* Ti(OMe)4 adsorbed on Si(100)-(2×1), with one OH and one H on each dimer, and every OH on the same side of the row, associative (non-dissociative) adsorption at 0.85 nm⁻²: r²SCAN+rVV10 (remark: at best metastable, as a reacted form is lower in r2SCAN+rVV10) deformation energy of the surface 0.12 eV, deformation energy of the adsorbate 0.39 eV, interaction energy of the deformed adsorbate and surface -1.57 eV, nonlocal dispersion term of the adsorption energy -0.45 eV
* amorphous phase of In-Ga-Zn-O with 2:1:3 cation stoichiometry, O atom (bonded to 3 In and 1 Zn at 2.01 to 2.37 Å), melt-quench model no. 2, without defects: r²SCAN (remark: such values missed their lab check; a learned potential made the glass) quadrupole coupling C_Q of ¹⁷O 2.38 MHz, field-gradient asymmetry η 0.89
* gas-phase dissociative ionization e⁻ + Hf(MeCp)2Me(OMe) → Hf(MeCp)Me(OMe)⁺ + MeCp + 2 e⁻: r²SCAN-D4//ωB97X-D3(BJ) (remark: not checked against measurements) thermochemical threshold energy at 0 K 9.60 eV
* BaNi2P4 (I4/mmm), r2SCAN structure: LAK product ρλ of resistivity and mean free path (constant mean free path, along a) 19.1 ×10⁻¹⁶ Ω m², product ρλ of resistivity and mean free path (constant mean free path, along c) 20.1 ×10⁻¹⁶ Ω m², product ρλ of resistivity and mean free path (constant mean free path, from the conductivity's mean over directions) 19.5 ×10⁻¹⁶ Ω m²
* addition reaction MoO2Br2 + NH3 → MoO(NH2)(OH)Br2 in the gas phase: ωB97X-D3(BJ) Hirshfeld charge on the Mo in the first reactant 0.83 e, H-N distance (reacting bond in the second reactant) 1.01 Å, H-N Mayer bond order (reacting bond in the second reactant) 1.00
* amorphous In-Ga-Zn oxide (In:Ga:Zn = 5:1:6), O atom (bonded to 2 In and 1 Zn; to 3 In and 1 Zn without the defect; 3.27 Å from the defect) at an O vacancy (charge +2; the missing O was bonded to 1 In, 1 Ga and 1 Zn; nearest metals Zn at 2.4 Å, Ga at 2.7 Å, In at 2.8 Å, Zn at 3.2 Å and Zn at 3.3 Å): r²SCAN (remark: not checked against measurements; a learned potential made the glass; without the cell's charged background, about 0.2 eV higher per unit of positive charge; with the core hole its sign may differ) initial-state O 1s binding-energy shift (relative to its element's mean in the defect-free film) -0.84 eV, initial-state O 1s binding-energy shift (relative to the same atom without the defect) -0.36 eV
* gas-phase reaction TaCp(CO)4 → Ta(CO)4 + Cp: a collision-limit estimate on ωB97M-V//PBE0-D3(BJ) with Lindemann falloff (remark: not checked against measurements) log10 of an upper bound on the rate constant in s⁻¹ (300 °C, in 100 Pa of N2) -27.3
* amorphous HfO2 surface with an OH density of 6.7 nm⁻², MoO2Cl2 adsorbed on a full inhibitor layer of butanethiol (bound by BuSH + OH* → C4H9S* + H2O; 3.3 per nm²), less one molecule per cell,, supercell area of 1.19 nm²: transition-state theory on ωB97M-V//r²SCAN+rVV10 (remark: not checked against measurements; one patch of a glass that a learned potential made; with estimated vibrations) Arrhenius activation energy of molecular desorption (400 °C) 1.24 eV, log10 of the rate constant of molecular desorption in s⁻¹ (250 °C) 6.3, log10 of the rate constant of molecular desorption in s⁻¹ (400 °C) 9.0, log10 of the rate constant of molecular desorption in s⁻¹ (550 °C) 10.6
* tetragonal (P42/nmc) Hf0.5Zr0.5O2 with Nb on 12.5% of the cation sites and compensating vacancies on 3.12% of the cation sites, stress-free, one quasi-random Zr14Hf13Nb4O64 cell: PBEsol (remark: not checked against measurements; the tetragonal cell is distorted, and is tetragonal only on average) shortest edge of the pseudocubic cell 5.047 Å, middle edge of the pseudocubic cell 5.060 Å, longest edge of the pseudocubic cell 5.184 Å
* interstitial Ir in amorphous HfSiO4, net charge +1, mean of per-cell minimum-energy sites: r²SCAN (remark: this method missed its lab check; a learned potential made the glass) distance from Ir to its nearest atom 2.01 Å
* gaseous IrO4, name: iridium tetroxide: ωB97X-D3(BJ) Ir-O distance (center to ligand) 1.704 Å, smallest O-Ir-O angle 107 degrees, largest O-Ir-O angle 115 degrees
* gas-phase protolysis Rh(acac)(cod) + CH3OH → Rh(CH3O)(cod) + Hacac, Hacac: acetylacetone (enol), acac: acetylacetonate, cod: 1,5-cyclooctadiene: ωB97M-V//ωB97X-D3(BJ) (remark: this method missed its lab check on transition metals' reaction enthalpies) reaction enthalpy at 298 K 134.0 kJ/mol, Gibbs energy of reaction at 100 °C and 1 bar 124.3 kJ/mol, Gibbs energy of reaction at 200 °C and 1 bar 121.4 kJ/mol, Gibbs energy of reaction at 300 °C and 1 bar 118.3 kJ/mol, Gibbs energy of reaction at 400 °C and 1 bar 115.3 kJ/mol
* w-AlN(0001) capacitor with VO2-terminated SrVO3(001) electrodes under short-circuit boundary conditions, 8 cation planes thick, cubic perovskite SrVO3 strained to fit the film, abrupt single-domain model, at the interface that the polarization points toward: r²SCAN+rVV10 (remark: not checked against measurements; an electrode reconstructed) distance from the film's outermost cations to the electrode's first plane 2.07 Å, buckling of the electrode's first plane 1.37 Å, Bader charge of the nearer half of the electrode -5.76 e/nm², mean Bader charge of the film's outermost N -2.39 e, greatest height of the film's N beyond its outermost cations -0.46 Å
* vacant O site in amorphous In–Zn oxide (In:Zn = 5:1), model 5 (174 atoms/cell): DD-PBE0 + transition-state theory with r²SCAN prefactors (remark: a learned potential made the glass; not checked against measurements; corrected for the glass's own relaxation) log10 of the defect's diffusivity in cm²/s (charge +2, at 100 °C) -14.9, log10 of the defect's diffusivity in cm²/s (charge +2, at 200 °C) -12.3, log10 of the defect's diffusivity in cm²/s (charge +2, at 300 °C) -10.6, log10 of the defect's diffusivity in cm²/s (charge +2, at 400 °C) -9.4
* amorphous In-Ga-Zn oxide (In:Ga:Zn = 1:1:2), O atom (neighbours Ga at 1.83 Å (which has 4 O), Zn at 1.87 Å (4 O), Zn at 1.93 Å (4 O)), defect-free, quenched sample 4: HSE06 ΔSCF on r²SCAN geometries (remark: not checked against measurements; a learned potential made the glass) core-level O 1s binding-energy shift (relative to its element's mean in the defect-free film) 0.02 eV
* F⁻ attack on Si(CH2SiH3)2F-CH2SiH3 (a cluster representing SiC or SiCO) with Si–C cleavage in water, 1 M etchant, 3 more waters treated explicitly, associative channel: LC-ωPBE-D3(BJ)/SMD//B3LYP-D4 (remark: this method missed its lab check; the change with temperature is unreliable) log10 of the Eyring rate per bond in s⁻¹ (80 °C, 1 mol/L of etchant) -15.2
* Hf0.5Zr0.5O2 (polar orthorhombic, Pca2_1) co-doped with La on 3.12% and Gd on 3.12% of cation sites, with charge-compensating vacancies on 1.56% of the O sublattice, zero pressure, one Hf15Zr15LaGdO63 SQS: r²SCAN+rVV10 effective coordination number of La 6.4, mean bond length of La 2.401 Å, effective coordination number of Hf 6.7, mean bond length of Hf 2.130 Å, effective coordination number of Zr 6.6, mean bond length of Zr 2.144 Å
* AlN, Gd_Al, neutral defects, 1 × 10²⁰ cm⁻³, directionally averaged: r²SCAN + T-matrix and Boltzmann transport (remark: this method missed its lab check) lattice thermal conductivity at 300 K (free paths limited by boundaries to 20 nm) 28.7 W/(m K), lattice thermal conductivity at 300 K (free paths limited by boundaries to 100 nm) 57.7 W/(m K), lattice thermal conductivity at 300 K (free paths limited by boundaries to 1000 nm) 82.8 W/(m K)
* bare C54-TiSi2(001) slab, reaction [C4H12NSi]* + Hf(NMe2)4 → NMe2* + [C4H12NSi]Hf(NMe2)3* (Hf(NMe2)4 = tetrakis(dimethylamido)hafnium) at a full inhibitor layer of bis(dimethylamino)dimethylsilane (bound by SiMe2(NMe2)2 → SiC4H12N* + C2H6N*; 1.3 per nm²), supercell area of 1.57 nm²: optB88-vdW//r²SCAN+rVV10 (remark: not checked against measurements; from a constrained structure, not a true saddle; other bonds change too; the slab has a lower form) transition-state energy (relative to the separated reactants) 2.74 eV, activation barrier (from the adsorbed state) 3.63 eV
* OH-terminated amorphous Al2O3 (7.2 OH nm⁻²), Hf atom (bonded to 4 F, and to 3 O of the surface) of intact adsorbed HfF4, surface coverage 0.90 nm⁻²: r²SCAN ΔSCF on r²SCAN+rVV10 geometries (remark: its lab check passed, but had no case like this; one small patch, and a learned potential made the glass; the surface is metastable, as it has a lower form; its calibration, in a metal, may not carry over; a bond of the surface opens; less sure for a transition metal in a compound) core-level Hf 4f7/2 binding energy (from the vacuum level of the adsorbate-free surface, calibrated to one measured line) 22.09 eV
* GaN, Re_Ga: HSE06 zero phonon line (hole capture at charge +1) 2.03 eV, relaxation energy (hole capture at charge +1) 0.54 eV, mean phonon energy (hole capture at charge +1) 75 meV, lower bound on the Huang Rhys factor (hole capture at charge +1) 7.1, classical barrier to nonradiative capture (hole capture at charge +1) 1.04 eV, emission peak if radiative (hole capture at charge +1) 1.49 eV
* individual Ni atom on a free-standing 1H-MoS2 monolayer in which O occupies one S site of the upper S plane, binding site reached from above the sheet: r²SCAN+rVV10 (remark: this method missed its lab check) height above the sheet's mid-plane 2.36 Å
* Ca2Pd3Sb4 (I4/mmm, tetragonal), r2SCAN-optimized geometry: r²SCAN mean Fermi velocity 6.01 ×10⁵ m/s
* hydrogenated amorphous silicon-carbon alloy (a-SiC:H) with 42 at.% H (model composition Si40C44H60), reaction Si-CH3 + H2O → Si-OH + CH4 of one molecule with one Si-CH3 bond, at one 1.89 Å bond picked for a low product, with the attacked Si bonded to 3 C and 1 Si, and the leaving C to 3 H and 1 Si at angles of 107°, 107° and 119° to the bond: rev-vdW-DF2 on r²SCAN+rVV10 geometries (remark: not checked against measurements; the glass is a bond-switching model) energy of the molecule beside the bond before it reacts (relative to the free gas and the empty glass) 0.56 eV